First-principles data

Q: What does r²SCAN give for hexagonal MoSb2Zr6 (space group P-62m)?
A: The zz component of the Mo electric-field-gradient tensor in its principal axis system is 3.33 ×10²¹ V/m², the asymmetry parameter of the electric field gradient at Mo is 0.00, the Mo quadrupolar coupling magnitude is 1.77 MHz, the highest nuclear quadrupole resonance frequency of molybdenum is 0.532 MHz, the zz component of the Sb electric-field-gradient tensor in its principal axis system is 0.90 ×10²¹ V/m² and the asymmetry parameter of the electric field gradient at Sb is 0.00.

Task: estimate the r²SCAN result for tetragonal ordered Hf0.5Zr0.5CuSi2 (space group P4mm).
Answer: zz component of the Hf electric-field-gradient tensor in its principal axis system -1.04 ×10²¹ V/m², asymmetry parameter of the electric field gradient at Hf 0.00, Hf quadrupolar coupling magnitude 84.6 MHz, highest nuclear quadrupole resonance frequency of hafnium 18.1 MHz, zz component of the Zr electric-field-gradient tensor in its principal axis system 0.62 ×10²¹ V/m² and asymmetry parameter of the electric field gradient at Zr 0.00

Task: estimate the r²SCAN result for Y2MgZn2 (space group Cmmm).
Answer: zz component of the Y electric-field-gradient tensor in its principal axis system -2.50 ×10²¹ V/m², asymmetry parameter of the electric field gradient at Y 0.90, zz component of the Mg electric-field-gradient tensor in its principal axis system -0.84 ×10²¹ V/m², asymmetry parameter of the electric field gradient at Mg 0.84, Mg quadrupolar coupling magnitude 4.04 MHz and highest nuclear quadrupole resonance frequency of magnesium 1.10 MHz

Q: What does r2SCAN+rVV10 give for K2AuVSe4 (space group Fddd)?
A: The zz component of the K electric-field-gradient tensor in its principal axis system is 0.48 ×10²¹ V/m², the asymmetry parameter of the electric field gradient at K is 0.23, the K quadrupolar coupling magnitude is 0.706 MHz, the highest nuclear quadrupole resonance frequency of potassium is 0.356 MHz, the zz component of the V electric-field-gradient tensor in its principal axis system is -1.06 ×10²¹ V/m² and the asymmetry parameter of the electric field gradient at V is 0.59.

Q: What does r²SCAN give for monoclinic MgSe8V4 (space group C2/m)?
A: The zz component of the Mg electric-field-gradient tensor in its principal axis system is -0.62 ×10²¹ V/m², the asymmetry parameter of the electric field gradient at Mg is 0.39, the Mg quadrupolar coupling magnitude is 2.99 MHz and the highest nuclear quadrupole resonance frequency of magnesium is 0.872 MHz.

Task: estimate the r²SCAN result for monoclinic Al2Au6Ga (space group C2/c).
Answer: zz component of the Ga electric-field-gradient tensor in its principal axis system 6.21 ×10²¹ V/m², asymmetry parameter of the electric field gradient at Ga 0.83, Ga quadrupolar coupling magnitude 25.7 MHz, highest nuclear quadrupole resonance frequency of gallium 14.2 MHz, zz component of the Al electric-field-gradient tensor in its principal axis system 2.02 ×10²¹ V/m² and asymmetry parameter of the electric field gradient at Al 0.58

Task: estimate the r²SCAN result for BaCaZn2In2 (space group P-3m1).
Answer: zz component of the In electric-field-gradient tensor in its principal axis system 13.2 ×10²¹ V/m², asymmetry parameter of the electric field gradient at In 0.00, In quadrupolar coupling magnitude 246 MHz and highest nuclear quadrupole resonance frequency of indium 41.0 MHz

Q: What does r²SCAN give for tetragonal As2CuLa2MnO2 (space group P-4m2)?
A: The zz component of the As electric-field-gradient tensor in its principal axis system is 4.62 ×10²¹ V/m², the asymmetry parameter of the electric field gradient at As is 0.00, the As quadrupolar coupling magnitude is 34.7 MHz and the highest nuclear quadrupole resonance frequency of arsenic is 17.4 MHz.

Q: What does r2SCAN+U give for monoclinic O8PbPuV2 (space group C2/m)?
A: The zz component of the Pb electric-field-gradient tensor in its principal axis system is 13.5 ×10²¹ V/m², the asymmetry parameter of the electric field gradient at Pb is 0.99, the zz component of the V electric-field-gradient tensor in its principal axis system is 2.28 ×10²¹ V/m², the asymmetry parameter of the electric field gradient at V is 0.55, the V quadrupolar coupling magnitude is 2.87 MHz and the highest nuclear quadrupole resonance frequency of vanadium is 0.595 MHz.

Task: estimate the r²SCAN result for Zr6NS (space group R32).
Answer: zz component of the N electric-field-gradient tensor in its principal axis system -0.27 ×10²¹ V/m², asymmetry parameter of the electric field gradient at N 0.00, N quadrupolar coupling magnitude 0.135 MHz, highest nuclear quadrupole resonance frequency of nitrogen 0.101 MHz, zz component of the S electric-field-gradient tensor in its principal axis system -0.48 ×10²¹ V/m² and asymmetry parameter of the electric field gradient at S 0.00

Task: estimate the r²SCAN result for phenacite-type germanium(IV) nitride.
Answer: zz component of the Ge electric-field-gradient tensor in its principal axis system 2.61 ×10²¹ V/m², asymmetry parameter of the electric field gradient at Ge 0.48, Ge quadrupolar coupling magnitude 12.4 MHz and highest nuclear quadrupole resonance frequency of germanium 2.03 MHz

Q: What does r²SCAN give for tetragonal B2MgRh5Ti2 (space group P4/mbm)?
A: The zz component of the Mg electric-field-gradient tensor in its principal axis system is 0.05 ×10²¹ V/m², the asymmetry parameter of the electric field gradient at Mg is 0.00, the Mg quadrupolar coupling magnitude is 0.232 MHz, the highest nuclear quadrupole resonance frequency of magnesium is 0.070 MHz, the zz component of the Ti electric-field-gradient tensor in its principal axis system is 1.92 ×10²¹ V/m² and the asymmetry parameter of the electric field gradient at Ti is 0.63.

Task: estimate the r2SCAN+rVV10 result for monoclinic AcCeS4Tl2 (space group P2/m).
Answer: zz component of the Ac electric-field-gradient tensor in its principal axis system 15.4 ×10²¹ V/m² and asymmetry parameter of the electric field gradient at Ac 0.34

Q: What does r²SCAN give for orthorhombic InMg3Sc2 (space group Fmmm)?
A: The zz component of the In electric-field-gradient tensor in its principal axis system is 8.40 ×10²¹ V/m², the asymmetry parameter of the electric field gradient at In is 0.37, the In quadrupolar coupling magnitude is 157 MHz and the highest nuclear quadrupole resonance frequency of indium is 25.8 MHz.

Task: estimate the r²SCAN result for BaSr3Al8 (space group R3m).
Answer: zz component of the Ba electric-field-gradient tensor in its principal axis system -0.52 ×10²¹ V/m², asymmetry parameter of the electric field gradient at Ba 0.00, Ba quadrupolar coupling magnitude 2.98 MHz and highest nuclear quadrupole resonance frequency of barium 1.49 MHz

Task: estimate the r²SCAN result for tetragonal Au2Ba5In (space group I4/mcm).
Answer: zz component of the In electric-field-gradient tensor in its principal axis system -1.53 ×10²¹ V/m², asymmetry parameter of the electric field gradient at In 0.00, In quadrupolar coupling magnitude 28.5 MHz and highest nuclear quadrupole resonance frequency of indium 4.75 MHz

Q: What does r2SCAN+rVV10 give for monoclinic Na3NbSe6Tl2 (space group C2/m)?
A: The zz component of the Tl electric-field-gradient tensor in its principal axis system is 1.40 ×10²¹ V/m², the asymmetry parameter of the electric field gradient at Tl is 0.32, the zz component of the Nb electric-field-gradient tensor in its principal axis system is -1.46 ×10²¹ V/m², the asymmetry parameter of the electric field gradient at Nb is 0.51, the Nb quadrupolar coupling magnitude is 11.3 MHz and the highest nuclear quadrupole resonance frequency of niobium is 1.85 MHz.

Task: estimate the r²SCAN result for Zr2MnFe3 (space group P63/mmc).
Answer: zz component of the Zr electric-field-gradient tensor in its principal axis system 0.49 ×10²¹ V/m², asymmetry parameter of the electric field gradient at Zr 0.00, Zr quadrupolar coupling magnitude 2.10 MHz, highest nuclear quadrupole resonance frequency of zirconium 0.630 MHz, zz component of the Mn electric-field-gradient tensor in its principal axis system -4.53 ×10²¹ V/m² and asymmetry parameter of the electric field gradient at Mn 0.00

Task: estimate the r2SCAN+rVV10 result for monoclinic C20H22F4O6S2 (space group C2).
Answer: zz component of the S electric-field-gradient tensor in its principal axis system 7.31 ×10²¹ V/m², asymmetry parameter of the electric field gradient at S 0.02, S quadrupolar coupling magnitude 12.3 MHz and highest nuclear quadrupole resonance frequency of sulfur 6.13 MHz

Q: What does r2SCAN+U give for monoclinic Ba2LaMoO6 (space group C2/m)?
A: The zz component of the Ba electric-field-gradient tensor in its principal axis system is -3.52 ×10²¹ V/m², the asymmetry parameter of the electric field gradient at Ba is 0.30, the Ba quadrupolar coupling magnitude is 20.1 MHz, the highest nuclear quadrupole resonance frequency of barium is 10.2 MHz, the zz component of the La electric-field-gradient tensor in its principal axis system is -6.96 ×10²¹ V/m² and the asymmetry parameter of the electric field gradient at La is 0.79.

Task: estimate the r²SCAN result for hexagonal GeLiSc (space group P-62m).
Answer: zz component of the Li electric-field-gradient tensor in its principal axis system 0.04 ×10²¹ V/m², zz component of the Sc electric-field-gradient tensor in its principal axis system 3.05 ×10²¹ V/m², asymmetry parameter of the electric field gradient at Sc 0.41, Sc quadrupolar coupling magnitude 16.2 MHz and highest nuclear quadrupole resonance frequency of scandium 3.41 MHz

Q: What does r2SCAN+U give for monoclinic F6RbTl2W (space group C2/m)?
A: The zz component of the W electric-field-gradient tensor in its principal axis system is -7.25 ×10²¹ V/m² and the asymmetry parameter of the electric field gradient at W is 0.76.

Q: What does r²SCAN give for tetragonal AlGe3La2Pd4 (space group P-4m2)?
A: The zz component of the La electric-field-gradient tensor in its principal axis system is 3.99 ×10²¹ V/m², the asymmetry parameter of the electric field gradient at La is 0.86, the La quadrupolar coupling magnitude is 19.9 MHz, the highest nuclear quadrupole resonance frequency of lanthanum is 3.92 MHz, the zz component of the Al electric-field-gradient tensor in its principal axis system is -1.71 ×10²¹ V/m² and the asymmetry parameter of the electric field gradient at Al is 0.00.

Q: What does r²SCAN give for rhombohedral beryllium silicate (space group R-3)?
A: The zz component of the Si electric-field-gradient tensor in its principal axis system is 0.81 ×10²¹ V/m² and the asymmetry parameter of the electric field gradient at Si is 0.42.